Simulation summary

With r²SCAN, we obtain for the (411) facet of As₄Mn₄Ni₃ [P4̄3m] a surface energy γ of 1.30 J/m^2.
With r2SCAN+U, we obtain for the (011) facet of Fe₂MgO₆Pd [Pna2₁] a surface energy γ of 1.28 J/m^2.